MACE-MPA-0 (machine-learned potential) predicts that Hf1 Pd4 Pt2 Zr1 (space group P4/mmm) (ε_biax = -1.6% in the (110) plane) has an E_strain of 9.011 meV per atom and an average in-plane stress (σ_xx + σ_yy)/2 (tensile > 0) of -5.676 GPa.